{"formula": "Ca₅Mg", "sg": "Cmmm", "xc": "DFT (r2SCAN)", "plasma frequency [eV]": 3.68, "rms Fermi velocity [×10⁵ m/s]": 4.36, "resistivity times mean free path [×10⁻¹⁶ Ω m²]": 17.1, "lowest plasma frequency [eV]": 3.40, "highest plasma frequency [eV]": 3.91, "resistivity times mean free path along best axis [×10⁻¹⁶ Ω m²]": 15.3}
{"formula": "Y₈Ag₂In", "sg": "C2/m", "xc": "DFT (r2SCAN)", "field gradient Vzz (Ag) [×10²¹ V/m²]": -10.2, "field gradient's asymmetry (Ag)": 0.30, "field gradient Vzz (In) [×10²¹ V/m²]": 3.71, "field gradient's asymmetry (In)": 0.68, "quadrupole coupling size (In) [MHz]": 69.2, "highest NQR line (In) [MHz]": 11.1}
{"formula": "Ag3PdF6", "sg": "Fmmm", "xc": "DFT (r2SCAN)", "distance to the next valence band of its spin [eV]": 0.04}
{"formula": "La2Ga2Si", "sg": "C2/m", "xc": "DFT (r2SCAN)", "colour CIELAB (L*)": 75, "colour CIELAB (a*)": 0.00, "colour CIELAB (b*)": 3, "colour CIELAB (C*)": 3}
{"formula": "SmIrIn", "sg": "P6̄2m", "xc": "DFT (r2SCAN)", "wavelength (dip in reflectance) [nm]": 580, "reflectance (dip in reflectance) [%]": 47}
{"formula": "SrLa₂Ag₂", "sg": "Cmcm", "xc": "DFT (r2SCAN)", "states at the Fermi level [per eV per atom]": 0.96}
{"formula": "WMnPd6", "sg": "P4/mmm", "xc": "DFT (r2SCAN)", "states at Fermi level with spin-orbit coupling [per eV per atom]": 0.32}
{"formula": "C14H17N3", "sg": "P-1", "xc": "r2SCAN+rVV10", "mean Bader basin volume (C) [Å³]": 9.6, "mean Bader basin volume (H) [Å³]": 6.5, "mean Bader basin volume (N) [Å³]": 18.0}
{"formula": "V₄PdPt₅", "sg": "P4/mmm", "xc": "DFT (r2SCAN)", "elastic constant (C11) [GPa]": 450, "elastic constant (C12) [GPa]": 57.0, "elastic constant (C13) [GPa]": 149, "elastic constant (C33) [GPa]": 368, "elastic constant (C44) [GPa]": 126, "elastic constant (C66) [GPa]": 55.9}
{"formula": "Cu₂CdO₄", "sg": "I4₁/amd", "xc": "hybrid DFT (HSE06)", "calculated band gap [eV]": 2.41}
{"formula": "Ba(BF₄)(PF₆)", "sg": "P6̄2m", "xc": "r2SCAN shifted to the HSE06 gap", "refractive index at long wavelengths": 1.36, "electronic permittivity": 1.85, "refractive index at 589 nm": 1.36, "birefringence at long wavelengths": 0.000, "birefringence at 589 nm": 0.000, "Abbe number": 130}
{"formula": "Nb₂Zn₂Al", "sg": "Cmmm", "xc": "DFT (r2SCAN)", "calculated band gap [eV]": 0.00}